FeCrSr4O6 (#12); DFT (PBEsol) (remark: not the ground state); maximum spin magnetic moment on a single atom: 2.953 Bohr magnetons
BeBaPH (#156); hybrid DFT (HSE06); formation energy: -0.77 eV atom⁻¹
SnTi2TaSe8 (#156), neutral Se monovacancy (V_{Se}) (site 2 of 8), calculated in a cell of 36 atoms; MS-B86bl; mean density of states in a window of roughly ±0.4 eV centred on E_F: 0.343 states/eV per atom
CuCoRu2(11-20) slab (#187), 6.5-Å-thick slab; DFT-LDA; total magnetic moment per atom: 0.43 μ_B/atom
Cd2MgIr4Si (#38); r2SCAN+SOC (remark: doubtful: it includes the strain energy of another functional's geometry); Ir4Cd3Si–Ir4Mg3Si mixing energy (I4/mmm endmembers as reference): -9.589 meV atom⁻¹
Zn2Au2YSr(11-20) slab (#164), 4.5-Å-thick slab; PET-OMAD-S (machine-learned potential); surface energy: 0.99 J/m²
ZnCd3S2Te2(11-20) slab (#156), 8.5-Å-thick slab; DFT (r2SCAN); CBM depth below vacuum: 3.82 eV
Sn7Si5 (#6); hybrid DFT (HSE06); calculated width of the largest electronic gap close to E_F: 0.589 eV; calculated energy gap between occupied and unoccupied states: 0.589 eV